Simulation summary

compound, space group, case, theory, remark, result
the reaction CH2C(CH)CH2* → CH2C(C)CH2* + H* on Mo(111), -, -, optB88-vdW//rev-vdW-DF2, the same calculation in rev-vdW-DF2 missed its lab check, "ETS − EIS, with the adsorbed reactant as initial state 0.46 eV"
"Si(OSiH3)2(CH3)–OSiH3 + F⁻(aq) (Si–O cleavage, low-k OSG cluster model)", -, "with 3 extra explicit water molecules and 1 M etchant, via an associative route", DLPNO-CCSD(T)/CBS//B3LYP-D4 plus ωB97M-V/SMD solvation, this method missed its lab check, "Gibbs energy change ΔG for forming the prereaction complex from the separated reactants at 25 °C 48.8 kJ mol⁻¹; free energy of the Si–F bond-forming transition state TS1 relative to the isolated reactants at 25 °C 64.1 kJ mol⁻¹; ΔG(INT) vs. separated reactants (adduct, 25 °C) 52.3 kJ mol⁻¹; Gibbs free energy change ΔG on going from the separated reactants to the second TS (Si–O scission) at 25 °C 87.4 kJ mol⁻¹; ΔG(separated reactants → product complex) at 25 °C 64.9 kJ mol⁻¹"
titanium carbide (Ti8C5), R-3m, after r2SCAN structural relaxation, HSE06 + Boltzmann transport with a constant relaxation time, the same calculation in r2SCAN missed its lab check on Hall coefficients for a constant mean free path, "295 K ordinary Hall coeff. (low field, B along a, − for electrons, + for holes) 5.61 ×10⁻¹⁰ m³/C; low-field ordinary Hall coefficient RH at 295 K for B ∥ c 1.80 ×10⁻¹⁰ m³/C; orientationally averaged weak-field ordinary Hall coefficient at 295 K 4.34 ×10⁻¹⁰ m³/C"
O vacancy near the interface of orthorhombic Hf0.5Zr0.5O2(100) on amorphous Al2O3, -, "0.0 Å into the amorphous Al2O3 from interface 1, total charge 0, reaction: among the atoms of the O vacancy + H2, a step that breaks Al-H and Al-H and forms Zr-H and Hf-H", RPBE, "one path at one site in one model; a more direct path may be much lower; a higher saddle may be missing; more than one step, with one saddle converged; not checked against measurements", forward reaction barrier 1.03 eV
bare TiN(100), -, "C atom (bonded to 3 H and C) of intact adsorbed butanal, coverage 0.86 per nm²", r²SCAN on r²SCAN+rVV10 geometries, -, ground-state q_Bader(C) 0.06 e
"ZrO2 in the antipolar orthorhombic phase, space group Pbca (No. 61)", -, unstrained, r²SCAN, not checked against measurements, energy relative to the polar o-phase (Pca2_1) -10.0 meV per formula unit
breakdown of CF3C(O)2CHC(O)O already adsorbed on copper (111) into CF3C(O)O* and CHC(O)O*, -, -, harmonic transition-state theory on r²SCAN+rVV10//rev-vdW-DF2, the same calculation in rev-vdW-DF2 missed its lab check on barriers, "lg(k_fwd/s⁻¹) at 200 °C 6.0; lg(k_fwd/s⁻¹) at 300 °C 7.4; lg(k_fwd/s⁻¹) at 400 °C 8.4; log10 of the reverse rate constant in s⁻¹ at 300 °C, per site at unit coverages 3.3"
gas-phase dissociative ionization e⁻ + AlH(NHMe) → AlH⁺ + NHMe + 2 e⁻, -, -, ωB97M-V//ωB97X-D3(BJ), not checked against measurements, "Eth (thermochemical, 0 K) 10.79 eV"